{"formula": "Sr4CdAg3In4", "sg": "Pm", "xc": "GGA-PBEsol", "formation energy from the elements [eV/atom]": -0.4}
{"formula": "Au3InSb2", "sg": "I4/mmm", "xc": "WC", "remark": "doubtful: it includes the strain energy of another functional's geometry", "formation energy from the elements [eV/atom]": -0.1}
{"formula": "LaCo2NiCu2", "sg": "Cccm", "xc": "r²SCAN", "formation energy from the elements [eV/atom]": -0.1}
{"formula": "Nb4Si3GeTe4", "sg": "I-42m", "xc": "optB88-vdW", "formation energy from the elements [eV/atom]": -0.4}
{"formula": "Ga2Al3N3As2", "sg": "Imm2", "xc": "r²SCAN", "formation energy from the elements [eV/atom]": -0.6}
{"formula": "LaAl2Si2", "sg": "P-3m1", "xc": "GGA-PBEsol", "formation energy from the elements [eV/atom]": -0.4}
{"formula": "AgScSiSe4", "sg": "I-4", "xc": "WC", "formation energy from the elements [eV/atom]": -0.7}
{"formula": "ScAuOSe", "sg": "Cmme", "xc": "GGA-PBEsol", "formation energy from the elements [eV/atom]": -1.8}
{"formula": "CsYRuH6", "sg": "F-43m", "xc": "HSE", "formation energy from the elements [eV/atom]": -0.3}
{"formula": "CsPbCO3F", "sg": "P-6m2", "xc": "SevenNet-l3i5 (machine-learned potential)", "formation energy from the elements [eV/atom]": -1.8}
{"formula": "ZrV2B6", "sg": "P6/mmm", "xc": "MS2", "remark": "doubtful: it includes the strain energy of another functional's geometry", "formation energy from the elements [eV/atom]": -0.7}
{"formula": "Ga2Si2O7", "sg": "Fd-3m", "xc": "r2SCAN+rVV10", "formation energy from the elements [eV/atom]": -2.4}
{"formula": "ZnSiS3", "sg": "R-3", "xc": "vdW-DF-C09", "formation energy from the elements [eV/atom]": -0.8}
{"formula": "ZnCdSn3O8", "sg": "Cm", "xc": "r2SCAN+D3(BJ)", "formation energy from the elements [eV/atom]": -1.7}
{"formula": "CsNaS", "sg": "P-6m2", "xc": "HSE", "formation energy from the elements [eV/atom]": -1.1}
{"formula": "KNa2As", "sg": "Pmmn", "xc": "DFT-LDA", "formation energy from the elements [eV/atom]": -0.4}
{"formula": "Au2CdGeTe4", "sg": "I-42m", "xc": "GGA-PBEsol", "formation energy from the elements [eV/atom]": -0.1}
{"formula": "rhenium sulfide selenide (ReSeS)", "sg": "P2/m", "xc": "SCAN+rVV10", "remark": "doubtful: it includes the strain energy of another functional's geometry", "formation energy from the elements [eV/atom]": -0.4}
{"formula": "Mg4Zn2S4TeSe", "sg": "Cm", "xc": "GGA-PBEsol", "formation energy from the elements [eV/atom]": -1.1}
{"formula": "Fe7Ga", "sg": "Fm-3m", "xc": "HSE", "formation energy from the elements [eV/atom]": 0.0}
{"formula": "Al2P2SeS5", "sg": "Cm", "xc": "r2SCAN+D3(BJ)", "formation energy from the elements [eV/atom]": -0.6}
{"formula": "BaLu2O4", "sg": "Fd-3m", "xc": "r2SCAN+D3(BJ)-ATM", "formation energy from the elements [eV/atom]": -3.6}
{"formula": "PdNiCuIn", "sg": "I-4m2", "xc": "optB88-vdW", "formation energy from the elements [eV/atom]": -0.2}
{"formula": "Co2ZnSi2", "sg": "P4/mbm", "xc": "MACE-MPA-0 (machine-learned potential)", "formation energy from the elements [eV/atom]": -0.3}